Simulation summary

DFT-HSE06 gives a carbon-on-boron substitution (3-fold site) in TaMn2B4 [No. 71] (substituted fraction x = 1/20) (remark: doubtful: it includes the strain energy of another functional's geometry) a ΔE_sub of 2.27 eV.
DFT (LDA) gives a germanium-on-tin substitution in A15 Ta3Sn (substituted fraction x = 1/8) (remark: doubtful: it includes the strain energy of another functional's geometry) a ΔE_sub of -0.42 eV.